According to DFT-r2SCAN, substitutional arsenic on the tellurium site (As_{Te}) (site 7 of 7) in Hg6MgTe7 (space group Cm) (site fraction 1/21) has a ΔE_sub of 1.02 eV.
According to DFT-r2SCAN, AuCuAgI4 (space group C2) has a unit cell dimension a of 8.776 angstrom, a b-axis lattice constant of 12.19 angstrom, a c-axis lattice parameter of 6.206 angstrom, a ρ_calc of 6.195 g/cc, a mean NN distance of 2.638 angstrom and a Cu–neighbour distance averaged over the 4 closest atoms of 2.579 angstrom.
At the DFT-HSE06 level, a neutral Pd-on-In antisite in YPd9In2 (space group P4/mmm) (24-atom cell) shows an electronic DOS in a window of about ±0.4 eV centered on the Fermi energy of 0.549 states/eV per atom.
According to DFT-PBEsol, a neutral oxygen interstitial (O_{i}) in Ga4PAs2Sb (space group P-42m) (supercell size: 32 atoms, reference: pure elements) has a formation energy E_f of -1.72 eV.
At the DFT-PBEsol level, AgNi3C (space group Pm-3m) shows a volume of 10.8 Å³/atom.
At the DFT-r2SCAN level, a sheet of Ge2Bi2Se5 shows an ionization potential (IP) of 5.63 eV.
According to optB88-vdW, the (11-20) surface plane of ZnCdMg2Te4 (space group R3m) (t_film = 9.0 Å) (remark: doubtful: it includes the strain energy of another functional's geometry) has a surface formation energy of 0.41 J/m^2.
According to optB88-vdW, substitutional molybdenum on the phosphorus site (Mo_{P}) in Ag3PSe4 (space group P-43n) (site fraction 1/4) (remark: doubtful) has a net spin magnetization integrated over the cell of 0.406 μB and a largest local magnetic moment (spin contribution) of 0.283 μB.
According to DFT-r2SCAN, neutral titanium on the strontium site (Ti_{Sr}) (site 2 of 2) in TiTa2Sr3O9 (space group P-3m1) (45-atom supercell) has an avg. 1NN radial relaxation around the defect (+ outward, − inward) of 0.046 angstrom and a maximum change in position of a host atom of 0.388 angstrom.
According to DFT-PBEsol, Fe2BaSe4 (space group I4/m) (remark: not the ground state; doubtful) has a volume of 21.9 Å³/atom.
According to DFT-PBEsol, the (100) surface plane of NiPt2Mg (space group I4/mmm) (t_film = 5.9 Å) has a workfunction of 4.75 eV.
At the DFT-r2SCAN level, the (11-20) surface plane of AgCo2Ru (space group P3m1) (t_film = 6.6 Å) shows a mean NN distance of 2.462 angstrom, a separation of the film's two opposite outermost atomic planes of 5.840 angstrom and a shortest interatomic distance of 2.304 angstrom.
At the r²SCAN+D3(BJ)-ATM level, neutral niobium on the zirconium site (Nb_{Zr}) in NbZrB2 (space group Amm2) (supercell size: 28 atoms, reference: pure elements) shows a formation energy E_f of -0.14 eV.
According to DFT-r2SCAN, Ta substituting for Nb in MgNb2Ir2 (space group P4/mbm) (1 in 12) has a ΔE_sub of -0.06 eV.
According to vdW-DF2, the (001) surface plane of InNiCoSb (space group P21) (t_film = 15.3 Å) has an electronic DOS in a window of about ±0.2 eV centered on the Fermi energy of 0.651 states/eV per atom.
According to DFT-r2SCAN, Sn2Mg8Se5STe4 (space group Pm) has a strong-absorption onset (α = 10 μm⁻¹) of 2.179 eV, an optical reflectivity at a wavelength of 589 nm of 35.65 %, a RI at 589 nm of 3.940, an extinction coefficient κ (λ = 589 nm) of 0.296, a RI at 193 nm of 2.001 and an extinction coefficient κ (λ = 193 nm) of 2.167.
At the HISS+SOC level, the (010) surface plane of Bi2Ba4S (space group C2/m) (t_film = 9.6 Å) shows a calculated minimum direct energy gap of 0.316 eV.
According to DFT-PBEsol, the (110) surface plane of Bi5Ga2Ba5 (space group C2/m) (t_film = 13.4 Å) has an electronic DOS in a window of about ±0.2 eV centered on the Fermi energy of 0.397 states/eV per atom.
At the DD-r²SCANH level, neutral cadmium on the tellurium site (Cd_{Te}) (site 2 of 5) in Cd4Mg2SeTe5 (space group P3m1) (48-atom supercell) (remark: doubtful: the k-points may have missed a band edge, or a crossing of bands) shows a calculated energy separation between the highest filled and lowest empty states of 0.334 eV.
According to DFT-PBEsol, the (100) surface plane of Sn6AuNi (space group C2/m) (t_film = 9.4 Å) has a calculated electronic band gap of 0.00 eV.
According to DFT-HSE06, Ta4HfSi3 (space group I4/mcm) has a calculated electronic band gap of 0.00 eV.
According to rMS-RPBEl, Cu substituting for Pd in MgPd3Au3 (space group P63/m) (1 in 12) (remark: doubtful: it includes the strain energy of another functional's geometry) has a ΔE_sub of 0.31 eV.
At the DFT-r2SCAN level, substitutional beryllium on the aluminum site (Be_{Al}) in MnAl (manganese aluminum) (space group Pm-3m) (site fraction 1/16) shows an electronic DOS in a window of about ±0.4 eV centered on the Fermi energy of 0.509 states/eV per atom, a spin polarisation near the Fermi level of -36.61 %, a net spin magnetization integrated over the cell of 52.32 μB and a largest local magnetic moment (spin contribution) of 3.404 μB.
According to DFT-HSE06, the (110) surface plane of chalcopyrite GaInSb2 (t_film = 11.2 Å) has a calculated minimum direct energy gap of 1.064 eV. Measurements on bulk Ga0.5In0.5Sb (alloy, F-43m) find a band gap of 0.43 eV.